DFT results

Within harmonic transition-state theory on optB88-vdW//rev-vdW-DF2, the reaction chain-C6* → 2 CCC* on Si-terminated PtSi(011) (axes b < a < c) (chain-C6: a chain of bare carbon atoms) (remark: the same calculation in rev-vdW-DF2 missed its lab check on barriers) is found to have a log10(k_1/s⁻¹), forward step, T = 200 °C of -8.3, a log10(k_1/s⁻¹), forward step, T = 300 °C of -4.8 and a log10(k_1/s⁻¹), forward step, T = 400 °C of -2.4.

the Langmuir–Hinshelwood step MoOCl4* + B* → MoOCl3* + BCl* on the (110) surface of Mo precovered with 23.2 B per nm² (1.12 nm² of surface per periodic cell) was studied in harmonic transition-state theory on rev-vdW-DF2 (remark: this method missed its lab check on clean surfaces' barriers; an adsorbed state may be short-lived; the barrier may be too high, as the path starts above the reactants' lowest state; DFT didn't follow the whole path), where its 200 °C forward rate constant per site at unit coverages, log10(k/s⁻¹) equals 0.7, its 300 °C forward rate constant per site at unit coverages, log10(k/s⁻¹) equals 2.6 and its 400 °C forward rate constant per site at unit coverages, log10(k/s⁻¹) equals 4.0.

Within harmonic transition-state theory on optB88-vdW//rev-vdW-DF2, the reaction Mo(N(CH3)2)3(NH2)* → Mo(N(CH3)2)3(NH)* + H* on Mo/N-terminated β-Mo2N(001) (remark: the same calculation in rev-vdW-DF2 missed its lab check on barriers) is found to have a log10(k_1/s⁻¹), forward step, T = 200 °C of 5.0, a log10(k_1/s⁻¹), forward step, T = 300 °C of 6.4, a log10(k_1/s⁻¹), forward step, T = 400 °C of 7.4 and a base-10 logarithm of the per-site reverse rate constant in s⁻¹ at 300 °C and unit coverages of 0.9.

the reaction C2H4* → 2 CH2* on Cu(111) was studied in harmonic transition-state theory on RPBE//rev-vdW-DF2 (remark: the saddle has no imaginary mode on a rigid slab; the reactant is unbound in this method, so this means little), where its log10(k_1/s⁻¹), forward step, T = 200 °C equals -7.2, its log10(k_1/s⁻¹), forward step, T = 300 °C equals -3.8 and its log10(k_1/s⁻¹), forward step, T = 400 °C equals -1.3.

Within harmonic transition-state theory on r2SCAN+rVV10//rev-vdW-DF2, the elementary step cyclo[C(CH2CH3)(SiCl3)CHCHCHCH]* → C5H4Et* + SiCl3* on the NiSi(111) surface terminated by both nickel and silicon (remark: the same calculation in rev-vdW-DF2 missed its lab check on barriers; a lower path, on which other bonds change too, may exist) is found to have a log10(k_1/s⁻¹), forward step, T = 200 °C of -8.2, a log10(k_1/s⁻¹), forward step, T = 300 °C of -4.0, a log10(k_1/s⁻¹), forward step, T = 400 °C of -1.1, a base-10 logarithm of the per-site reverse rate constant in s⁻¹ at 300 °C and unit coverages of -16.4 and a base-10 logarithm of the reactive sticking coefficient at 300 °C of -6.1.

the reaction SiC* → C* + Si* on Si-terminated tetragonal MoSi2(112) was studied in harmonic transition-state theory on optB88-vdW//rev-vdW-DF2 (remark: the same calculation in rev-vdW-DF2 missed its lab check on barriers; the surface itself rearranges), where its log10(k_1/s⁻¹), forward step, T = 200 °C equals 0.9, its log10(k_1/s⁻¹), forward step, T = 300 °C equals 3.0, its log10(k_1/s⁻¹), forward step, T = 400 °C equals 4.5 and its base-10 logarithm of the per-site reverse rate constant in s⁻¹ at 300 °C and unit coverages equals 9.8.

the Rh(CH3)Cl2* + H* → RhCl2* + CH4* step on the (111) surface of Rh was studied in harmonic transition-state theory on rev-vdW-DF2 (remark: this method missed its lab check on barriers), where its 200 °C forward rate constant per site at unit coverages, log10(k/s⁻¹) equals 6.0, its 300 °C forward rate constant per site at unit coverages, log10(k/s⁻¹) equals 7.2, its 400 °C forward rate constant per site at unit coverages, log10(k/s⁻¹) equals 8.0 and its base-10 logarithm of the per-site reverse rate constant in s⁻¹ at 300 °C and unit coverages equals 4.4.

the RuH2(PF3)4* + H* -> RuH(PF3)4* + H2* step on the Al-terminated RuAl(100) slab was studied in harmonic transition-state theory on optB88-vdW//rev-vdW-DF2 (remark: the same calculation in rev-vdW-DF2 missed its lab check on barriers), where its 200 °C forward rate constant per site at unit coverages, log10(k/s⁻¹) equals 11.9, its 300 °C forward rate constant per site at unit coverages, log10(k/s⁻¹) equals 12.0, its 400 °C forward rate constant per site at unit coverages, log10(k/s⁻¹) equals 12.0 and its base-10 logarithm of the per-site reverse rate constant in s⁻¹ at 300 °C and unit coverages equals 1.8.